Computed values

With hybrid DFT (HSE06), we obtain for a Ca–N defect pair ($\mathrm{Ca_{Zr}}$–$\mathrm{N_{O}}$) in monoclinic zirconium(IV) oxide (charge +2, spin 1/2, on the O site with 3 Zr at a mean 2.09 Å, about C1 symmetry, nucleus: Zr with 7 O at 2.04 to 2.49 Å, 3.41 Å from the atom with the most spin) a C$_Q$(⁹¹Zr) of -44.8 MHz, a η$_{EFG}$ of 0.53, an atomic spin population (Voronoi partitioning) of 0.007 electrons, a s-projected spin magnetization within the atom's PAW sphere of 0.001 electrons, a p-projected spin magnetization within the atom's PAW sphere of 0.001 electrons and a N$_d$↑ − N$_d$↓ in the atom's PAW sphere of 0.004 electrons.